Simulation summary

1. Y2C electride, +4.5% shear, axes [11-20] and [1-100]: optPBE-vdW (remark: without LO-TO splitting) highest zone-center phonon 390 cm⁻¹